Calculated properties

G0W0@ωB97X-D3(BJ)//ωB97X-D3(BJ) predicts that gaseous SnO(OH) (name: hydroxooxotin) (remark: not checked against measurements) has an IE of occupied level 7, numbered from the top with degenerate levels merged of 12.4 eV, an IE of occupied level 8, numbered from the top with degenerate levels merged of 14.0 eV, an IE of occupied level 9, numbered from the top with degenerate levels merged of 14.4 eV, an IE of occupied level 10, numbered from the top with degenerate levels merged of 14.7 eV, an IE of occupied level 11, numbered from the top with degenerate levels merged of 17.1 eV and an IE of occupied level 12, numbered from the top with degenerate levels merged of 27.3 eV. r2SCAN+rVV10//rev-vdW-DF2 predicts that CH2OH adsorbed on Al-terminated D023-ZrAl3(110) (remark: the same calculation in rev-vdW-DF2 missed its lab check) has a ΔE_form with CH4, H2O and H2 gases as the energy reference of 0.60 eV. r2SCAN+rVV10 predicts that a surface Mo atom (bonded to O and 10 Mo, and to O of the adsorbate; 1.0 Å below the adsorbate-free surface's top heavy atom) beside reacted Hf(OtBu)4 (split into C12H27HfO3 (on O) and C4H9O (on Mo)) on O(2×1)/Mo(110) with threefold-hollow adsorption at θ_O = 0.5 (surface concentration Γ = 0.55 nm⁻²) (remark: other products may be lower) has a bond distance R(Mo–O) of 2.19 angstrom, a shortest Mo-Mo bond distance of 2.57 angstrom, a longest Mo-Mo bond distance of 3.26 angstrom and a surface–adsorbate Mo–O bond length of 2.09 angstrom. r2SCAN molecular dynamics predicts that the recoil ejection of Si from the surface of alpha-cristobalite SiO2 (101) (chlorine coverage: 4.9 atoms/nm²) (Si knocked outward at 0° to the surface normal, starting 3.37 Å below the highest atom, 4 Si-O bonds to the substrate, 1.63 nm² supercell at 0 K) (remark: not checked against measurements) has an estimated outward kinetic energy of the ejected SiCl2 after a recoil of 28.59 eV of 3.18 eV and an estimated outward kinetic energy of the ejected SiCl2 after a recoil of 30.37 eV of 4.99 eV.